DFT results

## CePd6Cd (P4/mmm)
DFT (r2SCAN) results
interband contribution to ε2 at 3 eV: 20
interband contribution to ε2 at 5 eV: 7.4